Calculated properties

| Compound | Case | Method | Remark | Result |
|---|---|---|---|---|
| amorphous phase of In-Ga-Zn-O with 5:1:3 cation stoichiometry | O atom (neighbours Zn at 1.97 Å (which has 4 O), In at 2.13 Å (5 O), In at 2.22 Å (4 O), In at 2.35 Å (6 O); 2.66 Å from the defect) at an O vacancy (charge 0; the missing O was bonded to 3 In and 1 Ga; nearest metals In at 2.0 Å, In at 2.1 Å, In at 2.3 Å, Ga at 2.6 Å and In at 3.5 Å) | LAK on r²SCAN geometries | such values missed their lab check; a learned potential made the glass; it may ionize in a larger cell | NQCC C_Q for ¹⁷O 3.36 MHz; asymmetry parameter of the nuclear quadrupole interaction 0.50 |
| V_O–NH complex near the a-SiO2/a-InGaZnO4 interface (model 2) | 0.5 Å into the amorphous InGaZnO4 from interface 2 | HISS | one site in one model; the passivant doesn't stay bonded at the defect; the same calculation in HSE06 missed its lab check | defect level (+2/0) above EV of a-InGaZnO4 1.63 eV |